Computed values

Crystal, Case, Theory, Remark, Result
polar orthorhombic (Pca21) HfO2 with Ca on 3.12% of the cation sites and Ta on 6.25% of the cation sites, "stress-free, one quasi-random Hf29Ta2CaO64 cell", r2SCAN+rVV10, not checked against measurements, a lattice parameter 5.233 Å; unit-cell edge b 5.016 Å; c-axis lattice constant 5.046 Å
clean GaAs(110) surface, "O atom (bonded to Ga and As of the surface) of adsorbed atomic O, coverage 0.74 per nm²", PBEsol ΔSCF on r2SCAN+rVV10 geometries, not checked against measurements; a bond of the surface opens, ΔE_B(O 1s) relative to O bound to 2 H in H2O(g) -4.98 eV
α-cristobalite SiO2(101) with 4.9 NH2 per nm², "etch step (*O)SiF3 + HF(g) + H2O(g) → *OH + H2O(g) + SiF4(g) (HF breaking the last Si-O back bond, with H2O as the proton's relay; once the site has reacted with 2 HF), 1.63 nm² cell", RPBE//r2SCAN+rVV10, "not checked against measurements; the surface is metastable, as it has a lower form", overall reaction energy (isolated reactants to isolated products) -0.31 eV; overall reaction energy at the best site identified (reactants and products both separated) -0.45 eV; ΔE (separated reactants → adsorbed products) -0.18 eV
perovskite BaZrO3 with 1 In for Zr and 1 Nb for Zr in 8 formula units, "lowest arrangement found, stress-free, space group P-1", r2SCAN+rVV10, not checked against measurements; its symmetry isn't settled, mean bond distance around In 2.151 Å; shortest In–X bond (X = any bonded atom) 2.121 Å; effective CN of In atoms 5.9; maximum atomic displacement of In relative to its ideal position 0.00 Å; maximum atomic displacement of O relative to its ideal position 0.14 Å
interstitial O in amorphous Ga-Zn oxide (Ga:Zn = 2:1), mean over sites, DFT (r2SCAN), "a learned potential made the glass; not checked against measurements, and a related check on crystals missed", charge-state transition level (0/2−) referenced to the VBM 0.45 eV
extra Rh atom in densified amorphous SiO2, "charge +3, mean over cells' lowest sites", DFT (r2SCAN), the glass is a bond-switching model, "Bader effective charge of Rh, positive for electron loss 1.44 e; M_tot 1 Bohr magnetons"
SiH2CH3 adsorbed on Si-terminated TaSi2(10-12) precovered with 6.5 I per nm², 1.53 nm² cell, rev-vdW-DF2, this method missed its lab check on clean surfaces; an adsorbed state may be short-lived; the search may have missed a lower arrangement of the layer, "energy of formation from CH4(g), SiH4(g) and H2(g) 0.56 eV; ΔE_ads relative to the clean surface (positive = weaker adsorption) 1.39 eV"
ZnF2 (110) surface, "ligand transfer F* + CCl4 → Cl* + CFCl3, which hands Cl to a top Zn atom (originally bonded to 5 F), 1.65 nm² cell", HSE06-D3(BJ)//r2SCAN+rVV10, not checked against measurements, "adsorption energy before reaction (negative if bound) -0.67 eV; overall reaction energy, separated reactants to separated products -0.48 eV; ΔE_rxn (separated reactants → adsorbed products, before desorption) -1.10 eV; energy change on desorption of the gaseous product 0.62 eV"
ZnSnO3 (amorphous), "reaction Zn-O + NH3 → Zn-NH2 + H-O of one molecule with one Zn-O bond, at one 2.01 Å bond picked for a low transition state, with the attacked Zn bonded to 4 O, and the leaving O to 2 Sn and 1 Zn at angles of 98° and 132° to the bond", r2SCAN+rVV10, a learned potential made the glass; other bonds change too; the energy may include a settling of the glass, ZPE(pre-reaction complex) − ZPE(free molecule) − ZPE(empty glass) 0.15 eV; ZPE-corrected minus uncorrected reaction energy (both measured from the free gas and the empty glass) 0.13 eV
the reaction H2O2* → OOH* + H* on Ir(111) precovered with 2.9 CH2CHCH2 per nm², 1.03 nm² cell, harmonic transition-state theory on optB88-vdW//rev-vdW-DF2, the same calculation in rev-vdW-DF2 missed its lab check on clean surfaces' barriers; any barrier to entering the layer is left out, "log10 of the reactive sticking coefficient at 300 °C, neglecting site blocking by the layer -2.0"
Ta3N5 (amorphous), "one triplet O2 molecule, at one cell's lowest site, centred 2.54 Å from the nearest atom of the undisturbed glass, closest contact O to Ta 2.36 Å, at rest", r2SCAN+rVV10, "a learned potential made the glass; bonds of the glass change; the search can miss sites where the gas takes an electron or reacts; for the intact gas, which may also react with the glass; the gas is partly an ion, which semilocal DFT favours; some of the gas's spin passes to the glass", sum of the net Bader charges of the molecule's atoms -0.31 e; spin population on the molecule normalised to that of the free molecule 0.80; molecular bond length d 1.250 Å; largest shift in position of a host atom 0.41 Å; E_strain (glass) 0.37 eV
bare MgO(100), "ordered monolayer of the phosphonic acid C4H11O3P (R-PO(OH)2 → RPO3H* + H*, R = butyl, H* on a surface anion), 3.79 molecules per nm², 1 per cell", rev-vdW-DF2, this kind of calculation missed its lab check; such tilts were far too large, tail tilt angle θ from the surface normal 60 °